First-principles data

1. rhombohedral Ga₂Al₂N₃P in R3m, rhombohedral, neutral N-on-P antisite, supercell size: 32 atoms, reference: pure elements: HSE06 (remark: doubtful: it includes the strain energy of another functional's geometry) energy of formation -1.4 eV
2. monoclinic PbCd₅S₆ in Pm, monoclinic, neutral S vacancy defect (site 4 of 6), supercell size: 24 atoms, reference: pure elements: HSE06 (remark: doubtful: it includes the strain energy of another functional's geometry) energy of formation 3.0 eV
3. cubic copper thiophosphate (Cu₃PS₄) in P-43m, cubic, neutral S-on-P antisite, supercell size: 32 atoms, reference: pure elements: PBEsol energy of formation 2.1 eV
4. trigonal Ga₆PSb₅ in P3m1, trigonal, neutral Ga vacancy defect (site 4 of 6), supercell size: 36 atoms, reference: pure elements: SevenNet-0 (machine-learned potential) energy of formation 1.2 eV
5. monoclinic Ag₂SnSbTe₄ in P2/m, monoclinic, neutral Te-on-Sb antisite, supercell size: 32 atoms, reference: pure elements: PBEsol energy of formation 0.4 eV
6. hexagonal Pt₃Ag in P-6m2, hexagonal, neutral N interstitial defect, in the platinum-rich limit, using a cell of 36 atoms: r2SCAN energy of formation 2.9 eV
7. tetragonal Cd₄OF₆ in P4₂/nmc, tetragonal, neutral Cd vacancy defect, supercell size: 44 atoms, reference: pure elements: PBEsol energy of formation 6.2 eV
8. tetragonal ordered IrGa₀.₇₅Al₀.₂₅ in P4/mmm, tetragonal, neutral He interstitial defect, supercell size: 32 atoms, reference: pure elements: PBEsol energy of formation 4.8 eV
9. tetragonal neptunium diarsenide (NpAs₂) in P4/nmm, tetragonal, neutral Np interstitial, in the neptunium-rich limit, using a cell of 24 atoms: TM (remark: doubtful: it includes the strain energy of another functional's geometry) energy of formation 2.9 eV
10. hexagonal BaNi₄Ga₆ in P-6m2, hexagonal, neutral Ga vacancy defect (12-fold site), supercell size: 33 atoms, reference: pure elements: r2SCAN+rVV10 energy of formation 1.6 eV
11. Sr4Te3 in R-3m, neutral Te interstitial, 28-atom cell, Sr-rich: PBEsol (remark: doubtful) energy of formation -0.1 eV
12. monoclinic TaW₃S₇Se in Pm, monoclinic, neutral Cu interstitial defect, supercell size: 24 atoms, reference: pure elements: HSE06+D3(BJ) (remark: doubtful: it includes the strain energy of another functional's geometry) energy of formation -0.5 eV
13. Hg3Zn5S4Te4 in Pm, neutral Hg vacancy (next to 4 S), 32-atom cell, from the pure elements: r2SCAN (remark: doubtful) energy of formation 1.8 eV
14. ZrAgAl in P31m, neutral Ag interstitial, 27-atom cell, from the pure elements: r2SCAN+SOC (remark: doubtful: it includes the strain energy of another functional's geometry) energy of formation 2.2 eV
15. trigonal Al₃NP₂ in P3m1, trigonal, neutral N vacancy defect (4-fold site), supercell size: 36 atoms, reference: pure elements: MACE-MPA-0 (machine-learned potential) energy of formation 3.3 eV
16. monoclinic AsSeCl in C2/m, monoclinic, neutral Cl-on-Se antisite, supercell size: 36 atoms, reference: pure elements: PET-OMAD-S+D3(BJ) (machine-learned potential) energy of formation -0.1 eV